DFT results

## pair of neutral Rb and Os atoms in vacuum, ΔE = E_pair − ΣE_atom, lowest electronic state identified
scalar-relativistic PBE0 results
remark: not checked against measurements
interaction energy at a separation of 0.8 Å: 594.7 eV
interaction energy at a separation of 0.9 Å: 366.3 eV
interaction energy at a separation of 1 Å: 228.5 eV

## pair of neutral S and W atoms in vacuum, ΔE = E_pair − ΣE_atom, lowest electronic state identified
scalar-relativistic LDA results
remark: not checked against measurements; lacks spin-orbit coupling, which matters here
interaction energy at a separation of 1.5 Å: 6.010 eV
interaction energy at a separation of 1.6 Å: 0.565 eV
interaction energy at a separation of 1.8 Å: -4.837 eV
interaction energy at a separation of 2 Å: -6.261 eV

## pair of neutral Pd and Ba atoms in vacuum, ΔE = E_pair − ΣE_atom, lowest electronic state identified
scalar-relativistic PBE0 results
remark: not checked against measurements
interaction energy at a separation of 0.35 Å: 9328.7 eV
interaction energy at a separation of 0.4 Å: 6485.1 eV
interaction energy at a separation of 0.45 Å: 4687.2 eV
interaction energy at a separation of 0.5 Å: 3464.2 eV
interaction energy at a separation of 0.6 Å: 1944.3 eV
interaction energy at a separation of 0.7 Å: 1128.1 eV

## an isolated pair of neutral Cu and Cd atoms, lowest electronic state found, relative to the separate atoms
scalar-relativistic r²SCAN results
remark: not checked against measurements
interaction energy at a separation of 0.3 Å: 8713.2 eV
interaction energy at a separation of 0.35 Å: 5850.9 eV
interaction energy at a separation of 0.4 Å: 4071.5 eV
interaction energy at a separation of 0.45 Å: 2937.5 eV
interaction energy at a separation of 0.5 Å: 2113.2 eV
interaction energy at a separation of 0.6 Å: 1109.9 eV

## pair of neutral He and Cs atoms in vacuum, ΔE = E_pair − ΣE_atom, lowest electronic state identified
scalar-relativistic CCSD(T) results
remark: not checked against measurements
interaction energy at a separation of 2.8 Å: 0.164 eV
interaction energy at a separation of 3 Å: 0.118 eV
interaction energy at a separation of 3.25 Å: 0.084 eV
interaction energy at a separation of 3.5 Å: 0.062 eV

## pair of neutral Ag and Cs atoms in vacuum, ΔE = E_pair − ΣE_atom, lowest electronic state identified
scalar-relativistic ωB97M-V results
remark: not checked against measurements
interaction energy at a separation of 2.4 Å: -0.078 eV
interaction energy at a separation of 2.6 Å: -0.844 eV

## pair of neutral Tc and Hg atoms in vacuum, ΔE = E_pair − ΣE_atom, lowest electronic state identified
scalar-relativistic PBE0 results
remark: not checked against measurements
interaction energy at a separation of 2.6 Å: -0.233 eV

## pair of neutral B and Lu atoms in vacuum, ΔE = E_pair − ΣE_atom, lowest electronic state identified
scalar-relativistic MP2 results
remark: not checked against measurements
interaction energy at a separation of 0.15 Å: 10522.2 eV
interaction energy at a separation of 0.2 Å: 5797.0 eV
interaction energy at a separation of 0.25 Å: 3507.2 eV
interaction energy at a separation of 0.35 Å: 1545.2 eV
interaction energy at a separation of 0.4 Å: 1073.2 eV
interaction energy at a separation of 0.45 Å: 761.1 eV

## pair of neutral F and Y atoms in vacuum, ΔE = E_pair − ΣE_atom, lowest electronic state identified
scalar-relativistic Hartree-Fock results
remark: not checked against measurements
interaction energy at a separation of 0.45 Å: 984.5 eV
interaction energy at a separation of 0.5 Å: 736.8 eV
interaction energy at a separation of 0.6 Å: 426.2 eV
interaction energy at a separation of 0.7 Å: 245.2 eV
interaction energy at a separation of 0.8 Å: 140.9 eV
interaction energy at a separation of 0.9 Å: 82.64 eV

## an isolated pair of neutral Cl and Pb atoms, lowest electronic state found, relative to the separate atoms
scalar-relativistic CCSD(T) results
remark: not checked against measurements; lacks spin-orbit coupling, which matters here
interaction energy at a separation of 1 Å: 167.5 eV
interaction energy at a separation of 1.1 Å: 111.1 eV
interaction energy at a separation of 1.2 Å: 74.42 eV
interaction energy at a separation of 1.3 Å: 49.65 eV
interaction energy at a separation of 1.4 Å: 32.57 eV
interaction energy at a separation of 1.5 Å: 20.71 eV

## pair of neutral Ag and Re atoms in vacuum, ΔE = E_pair − ΣE_atom, lowest electronic state identified
scalar-relativistic ωB97M-V results
remark: not checked against measurements; lacks spin-orbit coupling, which matters here
interaction energy at a separation of 1.8 Å: 8.292 eV
interaction energy at a separation of 2 Å: 3.047 eV
interaction energy at a separation of 2.2 Å: 0.722 eV
interaction energy at a separation of 2.4 Å: -0.256 eV

## pair of neutral F and Zr atoms in vacuum, ΔE = E_pair − ΣE_atom, lowest electronic state identified
scalar-relativistic PBE0 results
remark: not checked against measurements
interaction energy at a separation of 0.15 Å: 11789.0 eV
interaction energy at a separation of 0.2 Å: 6925.1 eV
interaction energy at a separation of 0.25 Å: 4356.5 eV
interaction energy at a separation of 0.3 Å: 2850.9 eV
interaction energy at a separation of 0.35 Å: 1937.8 eV
interaction energy at a separation of 0.4 Å: 1366.6 eV

## isolated neutral Kr–Kr diatomic system, ΔE = E_pair − ΣE_atom, lowest electronic state identified
scalar-relativistic MP2 results
remark: the same calculation in r2SCAN missed its lab check on noble gases' repulsion below 80 eV
interaction energy at a separation of 3.25 Å: 0.098 eV
interaction energy at a separation of 3.5 Å: 0.021 eV
interaction energy at a separation of 3.75 Å: -0.007 eV

## pair of neutral V and Zn atoms in vacuum, ΔE = E_pair − ΣE_atom, lowest electronic state identified
scalar-relativistic PBE0 results
remark: not checked against measurements
interaction energy at a separation of 0.6 Å: 613.9 eV
interaction energy at a separation of 0.7 Å: 351.3 eV
interaction energy at a separation of 0.8 Å: 214.6 eV
interaction energy at a separation of 0.9 Å: 135.6 eV
interaction energy at a separation of 1 Å: 86.90 eV
interaction energy at a separation of 1.1 Å: 55.91 eV

## pair of neutral Li and Ru atoms in vacuum, ΔE = E_pair − ΣE_atom, lowest electronic state identified
scalar-relativistic Hartree-Fock results
remark: not checked against measurements
interaction energy at a separation of 1.4 Å: 5.507 eV
interaction energy at a separation of 1.5 Å: 3.950 eV
interaction energy at a separation of 1.6 Å: 2.866 eV
interaction energy at a separation of 1.8 Å: 1.478 eV
interaction energy at a separation of 2 Å: 0.673 eV

## pair of neutral Ne and Cs atoms in vacuum, ΔE = E_pair − ΣE_atom, lowest electronic state identified
scalar-relativistic LDA results
remark: not checked against measurements
interaction energy at a separation of 0.2 Å: 9706.6 eV
interaction energy at a separation of 0.25 Å: 5977.6 eV
interaction energy at a separation of 0.3 Å: 3967.8 eV
interaction energy at a separation of 0.4 Å: 1964.9 eV
interaction energy at a separation of 0.45 Å: 1420.0 eV
interaction energy at a separation of 0.5 Å: 1050.3 eV